Computed values

LaOI on Sb2Te3 / HSE06 with r²SCAN's spin-orbit shift / theoretical Eg(bottom layer) 0.718 eV / theoretical Eg(top layer) 4.50 eV
BN/ZrSe3 bilayer / HSE06 with r²SCAN's spin-orbit shift / theoretical Eg(bottom layer) 1.22 eV / theoretical Eg(top layer) 5.65 eV
ZrS3/MgAl2S4 bilayer / HSE06 with r²SCAN's spin-orbit shift / theoretical Eg(bottom layer) 3.02 eV / theoretical Eg(top layer) 2.01 eV
WSeTe/PtS2 bilayer / HSE06 with r²SCAN's spin-orbit shift / theoretical Eg(bottom layer) 2.62 eV / theoretical Eg(top layer) 1.49 eV
ZrSe2/WS2 bilayer / HSE06 with r²SCAN's spin-orbit shift / theoretical Eg(bottom layer) 2.04 eV / theoretical Eg(top layer) 1.08 eV
SrFI/BiOBr bilayer / HSE06 with r²SCAN's spin-orbit shift / theoretical Eg(bottom layer) 3.08 eV / theoretical Eg(top layer) 5.42 eV
PtO2/BiITe bilayer / HSE06 with r²SCAN's spin-orbit shift / theoretical Eg(bottom layer) 1.17 eV / theoretical Eg(top layer) 3.43 eV
SnS/Sb2Te3 bilayer / HSE06 with r²SCAN's spin-orbit shift / theoretical Eg(bottom layer) 0.718 eV / theoretical Eg(top layer) 2.13 eV